Simulation summary

We ran r²SCAN+U on Mn2Ti3V(PO4)6 [P1] and found that its log moment slope with log volume is 0.09 and its hydrostatic bulk modulus is 136 GPa. We ran r²SCAN on Nb6MoMn [I4/mmm] and found that its log moment slope with log volume is 2.90 and its hydrostatic bulk modulus is 161 GPa. When tetragonal AlPt4Mn3 [I4/mmm, #139] is calculated with r²SCAN, the log moment slope with log volume is 0.40 and the hydrostatic bulk modulus is 184 GPa. We ran r²SCAN on Eu3IrO7 [Cmcm] and found that its log moment slope with log volume is 0.16 and its hydrostatic bulk modulus is 117 GPa.